When LiAsF6·3H2O (P63mc) is calculated with r²SCAN+rVV10, the mean Li Bader volume is 2.9 Å³, the mean H Bader volume is 2.1 Å³, the mean As Bader volume is 5.0 Å³, the mean O Bader volume is 15.9 Å³ and the mean F Bader volume is 14.7 Å³.